Computed values

| Compound | Space group | Theory | Remark | Result | measured |
|---|---|---|---|---|---|
| Al3Ta/a-Al2O3 | - | r²SCAN with HSE06 band edges | a learned potential made the glass; doubtful | p-type barrier height 4.69 eV | - |
| I41/amd WB(001) on Fm-3m ZrN(100) | - | r²SCAN+rVV10 | - | work of separation (WoS) 3.77 J/m2; minimum interfacial distance 2.23 angstrom; contact potential difference Φ(WB) − Φ(ZrN) 2.46 eV | - |
| SiO2 (silica) | I-42d, tetragonal | r²SCAN | - | G 32 GPa; Young's modulus 68 GPa | SiO2 (amorphous): shear modulus 31.4 GPa (296 K); SiO2 (amorphous, fused silica): Young's modulus 73.1 GPa (298 K) |
| monolayer WSSe (Se side down) on Au(110) | - | r²SCAN+rVV10 | - | rigid work of separation 0.719 J/m2; interface distance d 2.67 angstrom; work function Φ of the contact 5.08 eV; shift of the vacuum level caused by the 2D overlayer -0.159 eV | - |
| Ti3AlC2(0001) [P63/mmc]/Cr2AlC(0001) [P63/mmc] | - | r²SCAN+rVV10 | - | work of separation (WoS) 4.59 J/m2; minimum interfacial distance 2.49 angstrom; contact potential difference Φ(Ti3AlC2) − Φ(Cr2AlC) -0.204 eV | - |
| Hf5Te4(100) [I4/m]/CaF2(110) [Fm-3m] | - | r²SCAN+rVV10 | - | minimum interfacial distance 2.15 angstrom; interface dipole 2.22 eV | - |
| Ag(100) [Fm-3m]/LaOF(001) [P4/nmm] | - | r²SCAN+rVV10 | - | minimum interfacial distance 2.41 angstrom; interface dipole -0.419 eV | - |
| Bi2O2Se(101) [I4/mmm]/MoSe2(0001) [P63/mmc] heterointerface, lattice match 2 | - | r²SCAN+rVV10 with HSE06 band edges | - | valence band offset Ev(Bi2O2Se) − Ev(MoSe2) 0.394 eV; conduction band offset Ec(Bi2O2Se) − Ec(MoSe2) -0.0588 eV | - |
| Hf contact on InP(110) | - | r²SCAN | - | interfacial energy σ -1.68 J/m2 | - |
| SrO2(001) [I4/mmm]/Al2O3(01-12) [R-3c] heterointerface | - | r²SCAN+rVV10 with HSE06 band edges | - | valence band offset Ev(SrO2) − Ev(Al2O3) 0.326 eV; conduction band offset Ec(SrO2) − Ec(Al2O3) -3.17 eV | - |
| Cmcm Ta3N5(001) on Fddd BaAu2P4(111) | - | r²SCAN+rVV10 | - | minimum interfacial distance 1.69 angstrom; interface dipole -0.240 eV | - |
| SrO(100) [Fm-3m]/Sc2Si2O7(110) [C2/m] | - | r²SCAN+rVV10 | - | work of separation (WoS) 0.994 J/m2; minimum interfacial distance 2.04 angstrom; interface dipole -3.13 eV | - |
| ZrMo2(111) [Fd-3m]/Nb2O5(100) [C2/c] | - | r²SCAN+rVV10 | this method failed a lab check: work of separation | work of separation (WoS) 3.90 J/m2 | - |
| BN(0001) [P63/mmc]/Mg2Sn(110) [Fm-3m], lattice match 2 | - | r²SCAN+rVV10 | - | work of separation (WoS) 0.231 J/m2; minimum interfacial distance 4.00 angstrom; interface dipole -0.139 eV | - |
| MoO3(100) [Pnma]/Ba3As2O8(01-12) [R-3m] | - | r²SCAN+rVV10 | - | work of separation (WoS) 0.345 J/m2; minimum interfacial distance 2.59 angstrom; interface dipole 0.969 eV | - |
| Hf3Nb/a-ZrO2 | - | r²SCAN | a learned potential made the glass | vacuum work function of the separated metal slab 3.56 eV; unrelaxed work of adhesion 4.29 J/m2 | - |
| Sr(111) on an orthorhombic perovskite-type LaScO3(001) substrate | - | r²SCAN+rVV10 | this method failed a lab check: a work of adhesion's change between two substrates | contact angle 0 deg | - |
| FeP2(001) [Pnnm]/WSe2(0001) [P63/mmc] | - | r²SCAN+rVV10 | - | work of separation (WoS) 0.689 J/m2; minimum interfacial distance 2.46 angstrom; interface dipole 0.442 eV | - |
| Ba5Nb4O15(0001) [P-3m1]/Cu2O(111) [Pn-3m] heterointerface | - | r²SCAN+rVV10 with HSE06 band edges | - | valence band offset Ev(Ba5Nb4O15) − Ev(Cu2O) -2.74 eV; conduction band offset Ec(Ba5Nb4O15) − Ec(Cu2O) -0.594 eV | - |
| Pt(100) [Fm-3m]/Y2BiO2(001) [I4/mmm], lattice match 3 | - | r²SCAN+rVV10 | - | work of separation (WoS) 4.09 J/m2; minimum interfacial distance 2.76 angstrom; contact potential difference Φ(Pt) − Φ(Y2BiO2) 1.77 eV | - |
| P-6m2 MoP(10-10) on C2/m MgV2O6(001) | - | r²SCAN+rVV10 | - | minimum interfacial distance 1.60 angstrom; interface dipole 0.501 eV | - |
| Zn(0001) on a zircon-type HfSiO4(101) substrate | - | r²SCAN+rVV10 | this method failed a lab check: a work of adhesion's change between two substrates | interfacial cleavage energy 0.880 J/m2; work of adhesion Wad (at most 2γ_metal) 0.875 J/m2 | - |
| Fm-3m NaF(100) on I-42m Zr3GeO8(001) | - | r²SCAN+rVV10 | - | work of separation (WoS) 0.518 J/m2; minimum interfacial distance 2.14 angstrom; interface dipole -1.89 eV | - |
| CaP(10-10) [P-62m]/SiGe(110) [F-43m] heterointerface | - | r²SCAN+rVV10 with HSE06 band edges | - | valence band offset Ev(CaP) − Ev(SiGe) -0.514 eV; conduction band offset Ec(CaP) − Ec(SiGe) -0.496 eV | - |